gas-phase ion-pair formation e⁻ + Et2S → CH3CH2S⁻ + C2H5⁺ + e⁻, parent molecule: diethyl sulfide by CCSD(T)//ωB97X-D3(BJ) (remark: not checked against measurements) => thermochemical threshold Eth(0 K) 9.23 eV
amorphous In-Ga-Zn-O (In:Ga:Zn = 1:3:2), In atom (bonded to 5 O; 3.00 Å from the defect) at interstitial H (charge -1; as a hydroxyl; nearest metals Ga at 2.5 Å, Zn at 2.5 Å, Ga at 2.6 Å, In at 3.0 Å and Zn at 3.4 Å) by HSE06 on r2SCAN geometries (remark: such values missed their lab check, which had only other elements; a learned potential made the glass; metals trap two of the electrons, and in HSE06 such forms are almost never as stable as charge +1; the sign means little, as η is near 1) => ¹¹⁵In NQCC (C_Q) -227 MHz